DFT results

InN (P63mc), basal 30° Shockley partial, Burgers vector 1/3⟨1-100⟩, line along ⟨11-20⟩, glide plane (0001), core structure: glide set, unreconstructed, dipole array with cores 17 Å apart
functional: r2SCAN meta-GGA
remark: not checked against measurements
prelogarithmic elastic factor: 0.128 eV/Å
excess volume per unit length (mean of the In and N cores): 1.6 Å³/Å

InAs (F-43m), Lomer edge dislocation, Burgers vector 1/2⟨110⟩, line along ⟨110⟩, glide plane (001), core structure: 5/7 ring, dipole array with cores 21 Å apart
functional: r2SCAN meta-GGA
remark: not checked against measurements; the crystal between the cell's cores is strongly sheared
prelogarithmic elastic factor: 0.404 eV/Å
excess volume per unit length (mean of the As and In cores): 2.5 Å³/Å

zinc monoselenide (F-43m, no. 216), 90° partial dislocation of Shockley type, slip vector 1/6⟨112⟩ on (111), dislocation line ∥ ⟨110⟩, minimum-energy core of those found, 19 Å between the two cores of the dipole
functional: r2SCAN meta-GGA
remark: not checked against measurements
prelogarithmic elastic factor: 0.116 eV/Å
excess volume per unit length (mean of the Se and Zn cores): 1.6 Å³/Å

aluminium nitride (P63mc, no. 186), mixed-type threading dislocation with Burgers vector a+c, b = 1/3⟨11-23⟩, line direction [0001], slip plane (1-100), lowest-energy core found, dislocation dipole with 17 Å core separation
functional: r2SCAN meta-GGA
remark: not checked against measurements
prelogarithmic elastic factor: 2.389 eV/Å
excess volume per unit length (mean of two unlike cores): -0.1 Å³/Å